{"compound": "silver(I) perrhenate scheelite(0 0 1) surface", "system": "5.8 Å film", "method": "HSEsol", "conduction band minimum below the vacuum level [eV]": 4.76}
{"compound": "InGaPAs(0 1 0) surface", "space_group": "Cm", "system": "8.3 Å film", "method": "PW91", "calculated electronic band gap [eV]": 1.23}
{"compound": "ordered SnS0.5Te0.5", "space_group": "R-3m", "method": "PBEsol", "V/N [A^3/atom]": 26.9}
{"compound": "PdSn4", "space_group": "Ccce", "method": "revPBE", "DOS near EF (about ±0.2 eV) [states/eV per atom]": 0.354}